According to HSE06+D3(BJ), C10H4F3NO2S [P21/c] (under an applied pressure of 8 GPa) (remark: without LO-TO splitting) has a top optical phonon of 3392 cm⁻¹. According to HSE06 hybrid DFT, Hf3VO8 [R-3m] has a largest spin moment on one atom of 1.185 μB. According to DFT-LDA, Ca2Co3PdGe2P2 [C2] (remark: doubtful: it includes the strain energy of another functional's geometry) has an energy of formation of -0.77 eV per atom. At the DFT-LDA level, He [Im-3m] shows a volume of 10.4 Å³ per atom. According to DFT (PBEsol), Pt2Co4Pd [R3m] (on the lattice of Fe2Co4Pd) has a density of states within about 0.2 eV of the Fermi level of 1.002 states/eV per atom, a spin polarisation near the Fermi level of -55.59 % and a largest spin moment on one atom of 1.797 μB. According to rVV10, Sn2SiSSe5 [P3m1] has an elastic constant C33 of 33.66 GPa, an elastic constant C44 of 9.39 GPa and a Poisson's ratio (Hill average) of 0.293. According to HSE06 hybrid DFT, Ca3YPt4 [I4/mmm] has a bulk modulus of 78 GPa. According to PBE0, Rb2Ag2HfSe4 [C222] has an onset of strong absorption (10 per μm) of 4.282 eV, a reflectance at 589 nm of 14.33 %, a refractive index at 589 nm of 2.218, an extinction coefficient at 589 nm of 0.000, a refractive index at 193 nm of 2.042 and an extinction coefficient at 193 nm of 1.149.